DFT results

Task: estimate the HSE06 on r2SCAN geometries result for a Zn atom (bonded to 4 O; 3.59 Å from the defect) at interstitial H (charge -1; as a hydroxyl; nearest metals Zn at 2.2 Å, Zn at 2.3 Å, Ga at 2.4 Å, In at 2.7 Å and In at 3.0 Å) in amorphous InGaZnO4 (remark: such values missed their lab check; a learned potential made the glass; it may ionize in a larger cell; metals trap two of the electrons, and in HSE06 such forms are almost never as stable as charge +1; includes a lasting rearrangement of the glass).
Answer: zinc-67 quadrupolar coupling C_Q -27.3 MHz